gaseous Mo(NtBu)(NMe2)⁻, anion of: (tert-butylimido)(dimethylamido)molybdenum by ωB97M-V//ωB97X-D3(BJ) => multiplicity of the most stable spin state 3
wz-ZnO with a cation-site Ca concentration of 33.3%, stress-free, one quasi-random Zn32Ca16O48 cell by r2SCAN+rVV10 => volumetric mass density 4.593 g cm⁻³, effective polar phonon frequency perpendicular to c 392 1/cm, effective polar phonon frequency for E ∥ c 314 1/cm
cubic TiN (space group #225), carbon atoms randomly occupying nitrogen lattice sites, 2.9 per 100 lattice sites, or 6% of the N sites by GGA-PBEsol => shortest C–C distance 2.98 Å, d_min(C–N) 2.98 Å, d_min(C–Ti) 2.09 Å, shortest N–N distance 2.96 Å, d_min(N–Ti) 2.09 Å, shortest Ti–Ti distance 2.95 Å
MoOCl₄ + Al(CH₃)₃ → MoO(CH₃)Cl₃ + Al(CH₃)₂Cl ligand-exchange transition state in the gas phase, singlet path, step 2 of 2 by ωB97X-D3(BJ) => unsigned imaginary frequency νi 109 1/cm, net Hirshfeld charge on the first reactant moiety 0.00 e
amorphous In-Ga-Zn oxide (In:Ga:Zn = 1:4:1), Ga atom (bonded to 5 O; 3.47 Å from the defect) at an O vacancy (charge 0; the missing O was bonded to 1 In and 2 Ga; nearest metals Ga at 1.6 Å, Ga at 1.7 Å, In at 2.0 Å, Ga at 3.0 Å and Ga at 3.3 Å) by r²SCAN (remark: such values missed their lab check; a learned potential made the glass) => ⁷¹Ga C_Q -8.9 MHz, electric field gradient asymmetry parameter 0.54
amorphous In-Zn oxide (In:Zn = 1:3), O atom (bonded to 2 In and 2 Zn; 3.69 Å from the defect) at interstitial H (charge -1; as a hydroxyl; nearest metals Zn at 2.4 Å, Zn at 2.5 Å, Zn at 2.6 Å, Zn at 2.6 Å and Zn at 2.7 Å) by LAK on r2SCAN geometries (remark: such values missed their lab check; a learned potential made the glass; it may ionize in a larger cell; metals trap two of the electrons, and in HSE06 such forms are almost never as stable as charge +1; the sign means little, as η is near 1) => C_Q(¹⁷O) 1.50 MHz
tmeda adsorbed on Al/Co-terminated CoAl(110), tmeda: tetramethylethylenediamine by detailed balance with unit sticking on r2SCAN+rVV10//rev-vdW-DF2 (remark: the same calculation in rev-vdW-DF2 missed its lab check on binding energies; the slab's lower magnetic state isn't used) => common logarithm of the desorption rate coefficient k_des in s⁻¹ at 200 °C 4.7, common logarithm of the desorption rate coefficient k_des in s⁻¹ at 300 °C 7.1, common logarithm of the desorption rate coefficient k_des in s⁻¹ at 400 °C 8.8
tetragonal SrPdGe₃ (space group #107), r2SCAN structure by HSE06 + Boltzmann transport with a constant relaxation time (remark: the same calculation in r2SCAN missed its lab check on Hall coefficients for a constant mean free path; a component's sign depends on the scattering that is assumed) => 295 K ordinary Hall coeff. (low field, B along a, − for electrons, + for holes) 1.83 ×10⁻¹⁰ m³/C, normal Hall coefficient at 295 K in a weak magnetic field parallel to c (negative for n-type conduction) 3.45 ×10⁻¹⁰ m³/C, ordinary RH at 295 K (low-field limit, directional average, negative if electron-like) 2.37 ×10⁻¹⁰ m³/C
isolated neutral Na–Ca atom pair, lowest electronic state found, spin-unrestricted by scalar-relativistic r2SCAN => Nα − Nβ at R = 1 Å 1, Nα − Nβ at R = 1.1 Å 1, Nα − Nβ at R = 1.2 Å 1, Nα − Nβ at R = 1.3 Å 1, Nα − Nβ at R = 1.4 Å 1, Nα − Nβ at R = 1.5 Å 1
bare monoclinic HfO2(001), surface Hf atom (bonded to 5 O, and to 2 Cl of the adsorbate; 0.7 Å below the adsorbate-free surface's top heavy atom) beside reacted TiCl4 (split into Cl3Ti (on Hf and O) and Cl (on Hf)), coverage 0.95 per nm² by r2SCAN ΔSCF on r2SCAN+rVV10 geometries (remark: its lab check passed, but had no case like this; the surface is metastable, as it has a lower form; its calibration, in a metal, may not carry over; other products may be lower; less sure for a transition metal in a compound) => Hf 4f7/2 binding energy (referenced to the vacuum level of the adsorbate-free surface, calibrated to one measured line) 22.21 eV
gaseous Mo(PH3), name: (phosphine)molybdenum by r2SCAN-D4//ωB97X-D3(BJ) (remark: not checked against measurements; a species has a lower, rearranged form; the ion is at best metastable) => EA_adiab 0.21 eV
clean rutile SnO₂(110), surface Sn atom (bonded to 5 O, and to Cl of the adsorbate; 1.5 Å below the adsorbate-free surface's top heavy atom; one of 2 alike) beside the adsorbed product of the step HfCl4 → HfCl3* + Cl*, coverage 0.78 per nm² by r2SCAN on r2SCAN+rVV10 geometries (remark: the product may have lower forms) => initial-state Bader charge of Sn (no core hole) 2.49 e, Bader charge on Sn in the core-hole state, including the charge of the hole 2.76 e
amorphous indium gallium zinc oxide with an atomic ratio of In:Ga:Zn = 3:2:1, O atom (bonded to 3 Ga at 1.80 to 1.96 Å), defect-free, quenched sample 2 by LAK on r2SCAN geometries (remark: such values missed their lab check; a learned potential made the glass) => C_Q(¹⁷O) 4.27 MHz
amorphous Al₂O₃ surface with an OH density of 7.2 nm⁻², MoCl5 adsorbed on a full inhibitor layer of 1,2,4-triazole (bound by triazole + OH* → C2H2N3* + H2O; 2.7 per nm²), 1.11 nm² cell by r2SCAN+rVV10 (remark: one patch of a glass that a learned potential made; the slab has a lower form) => d_min(Mo_molecule–N_inhibitor) 2.22 Å, z-position of the precursor Mo relative to the top heavy atom of the undisturbed layer 1.1 Å, total Bader charge of the adsorbed molecule -0.16 e
zircon-type HfSiO₄, phosphorus-for-silicon substitution (PSi), net spin 1 μB at charge -2 and 0 μB at charge -3 by HSE06 (remark: one charge is never the lowest (negative U); it has rearranged away from the named sites; one vibration describes it poorly; such barriers missed their lab check, and real ones can be far lower) => ΔEb for electron capture, q = -2 (classical, from potential energy curves along the configuration coordinate) 0.26 eV, Marcus-theory energy barrier to electron capture, initial charge -2 0.05 eV, Marcus barrier height for hole trapping at the defect with charge -3 1.65 eV
monoclinic Ga₂O₃, carbon-for-oxygen substitution (CO), on the O site with 3 Ga neighbours at a mean 1.91 Å, net spin 0 μB at charge +2 and 1 μB at charge +1, in a metastable form at charge +1 by HISS (remark: one charge is never the lowest (negative U); the host also self-traps holes; such values missed their lab check) => classical (Franck-Condon) emission energy for radiative hole capture at charge +1 1.97 eV, vertical valence-band-to-defect transition energy, initial charge +2 4.86 eV
gaseous RuF, name: ruthenium monofluoride by PBE0-D3(BJ)//ωB97X-D3(BJ) (remark: not checked against measurements; includes a large, rough spin-orbit shift) => vertical ionisation energy (VIE) 8.33 eV, IE_ad 8.21 eV, EA_adiab 1.25 eV
zinc-blende InP (space group #216), defect pair of an oxygen-for-phosphorus substitution and phosphorus on the indium site (OP–PIn), in its lowest form at each charge by HSE06 => lowest diagonal component of the elastic dipole tensor in its principal axes, for charge state +3 and a Fermi level at the valence band edge (positive if it swells the crystal) -0.5 eV, elastic dipole tensor, middle principal component, q = +3, EF at VBM, positive if the defect expands the lattice -0.5 eV, elastic dipole tensor, max. principal value (q = +3, EF at VBM, > 0 for expansion) 6.4 eV
ZrO₂ (polar orthorhombic Pca2₁) doped with Fe on 12.5% of the cation sublattice and charge-balanced by vacancies on 3.12% of O sites, stress-free, one quasi-random Zr28Fe4O62 cell, uniform polarization reversal with the polar and spacer layers swapping roles by r2SCAN+rVV10 (remark: this method missed its lab check; real films switch at far lower fields) => intrinsic coercive field for forward switching, from the steepest slope of the energy path 8.9 MV/cm, intrinsic coercive field from max. dE/dP along the path, backward switching 5.0 MV/cm
gas-phase reaction Ti(vinyl)(NMe2)3 → Ti(NMe2)3 + vinyl by ωB97M-V//PBE0-D3(BJ) (remark: not checked against measurements) => bond dissociation enthalpy at 298 K 301.8 kJ mol⁻¹, Gibbs free energy of reaction at 298 K and 1 bar 250 kJ mol⁻¹, Gibbs free energy of reaction at 500 K and 1 bar 215 kJ mol⁻¹, Gibbs free energy of reaction at 700 K and 1 bar 180 kJ mol⁻¹
aqueous cleavage of the As-O bond of As(OH)2-OAs(OH)2 (a cluster model of the native oxide of a III-V compound of As) by water, 3 further explicit waters, in pure water, associative path by ωB97M-V/C-PCM//B3LYP-D4 (remark: this method missed its lab check; in ωB97M-V/SMD it lies below a neighboring minimum, so is no barrier from that side) => Gibbs free energy change at 25 °C from the separated reactants to transition state 1 (As-O bond-forming step) 85.8 kJ mol⁻¹
decomposition of surface-bound CHNH to surface-bound CH and NH on aluminum-terminated Al₃Ti(110) by RPBE//rev-vdW-DF2 (remark: not checked against measurements) => ΔrE for separately adsorbed species -0.99 eV
the gas-phase reaction MnCp(CO)2(thf) → MnCp(CO)2 + THF, thf: tetrahydrofuran by a collision-limit estimate on ωB97M-V//PBE0-D3(BJ) (remark: not checked against measurements; unsure, as CCSD(T) disagrees; a ground state's spin is unsure; at the collision or kT/h limit) => common logarithm of an upper bound on the high-pressure-limit rate constant in s⁻¹ at 400 °C 13.1
low quartz (SiO₂), defect pair of an aluminum-for-silicon substitution and an arsenic-for-silicon substitution (AlSi–AsSi), charge 0, atom: Al with 4 O at 1.71 to 1.81 Å, part of the defect by r²SCAN => ground-state partial charge on aluminum from Bader analysis 2.49 e
amorphous indium gallium zinc oxide with an atomic ratio of In:Ga:Zn = 5:1:6, In atom (bonded to 6 O at 2.11 to 2.29 Å), defect-free, quenched sample 2 by HSE06 on r2SCAN geometries (remark: such values missed their lab check, which had only other elements; a learned potential made the glass) => QCC C_Q for In-115 -116 MHz
gaseous Mn(OH)(CO)3, name: tricarbonyl(hydroxo)manganese by binary-encounter-Bethe (BEB) theory on Hartree-Fock orbitals with an ωB97M-V threshold (remark: not checked against measurements; its ionization threshold is unsure; Hartree-Fock's electronic state may differ from DFT's) => ionization rate constant Kiz for Maxwellian electrons at Te = 2 eV 1.7e-16 m³/s, ionization rate constant Kiz for Maxwellian electrons at Te = 3 eV 1.4e-15 m³/s, ionization rate constant Kiz for Maxwellian electrons at Te = 5 eV 9.7e-15 m³/s, ionization rate constant Kiz for Maxwellian electrons at Te = 10 eV 6e-14 m³/s
monoclinic HfZrO₄ (space group #7), nitrogen at an interstitial site (Nᵢ), an ordered alloy, in its lowest form at each charge by DD-r2SCAN (remark: the supercell may bias an open shell's anisotropy; not checked against measurements) => slope of the defect formation energy versus biaxial strain in the (001) plane (tensile positive) for charge state 0 -64 meV/%, strain derivative of the defect formation energy under uniaxial tension along [100], charge state 0 -31 meV/%
β-Si3N4 (space group P63/m), C on Si's site next to Ge on Si's site, charge -2, C1 symmetry, local vibrational mode: the 2nd highest of 2 found about its light atoms, mostly of atoms other than the defect's C, in a phonon gap by PBEsol at r2SCAN's lattice (remark: its lab check passed, but had no case like this; further local modes may be missing; may lie within the host's longitudinal optical band) => harmonic vibrational frequency 750 1/cm
MgO (space group Fm-3m), vacancy of Mg next to interstitial H, charge 0, spin 1/2, about C4v symmetry, nucleus: O with 5 Mg at 2.14 to 2.23 Å, with the most spin by r2SCAN on HSE06 geometries (remark: HSE06, which gave the structure, may spread the hole too far) => ¹⁷O quadrupolar coupling constant CQ -11.0 MHz, spin density integrated over the atom's Voronoi cell 0.600 electrons
gas-phase ligand exchange Ru(C2H5)Cp(CO)2 + AlH(CH3)2 → RuHCp(CO)2 + Al(C2H5)(CH3)2 by r2SCAN-D4//ωB97X-D3(BJ) (remark: not checked against measurements) => activation enthalpy at 298 K relative to the separated reactants on the singlet surface 98.7 kJ mol⁻¹
Si(111) surface with each topmost Si atom bonded to one H atom, etch step (*Si)SiF3 + HCl(g) → *SiH + SiClF3(g) (HCl breaking the last Si-Si back bond), 1.15 nm² cell by rev-vdW-DF2//r2SCAN+rVV10 (remark: r2SCAN+rVV10 missed its lab check on barriers) => reaction barrier measured from the adsorbed initial state 1.57 eV, ΔETS vs. isolated reactants 1.39 eV, reverse barrier from the adsorbed products 2.12 eV, effective activation energy Ea,eff (largest rise from any state to any subsequent state, desorption included) 1.57 eV
gas-phase dissociative ionization e⁻ + EtOH → CH3CHOH⁺ + H + 2 e⁻, parent molecule: ethanol by B2GP-PLYP-D3(BJ)//ωB97X-D3(BJ) (remark: this method's mean absolute error is over its lab check's limit) => thermochemical threshold at 0 K 10.60 eV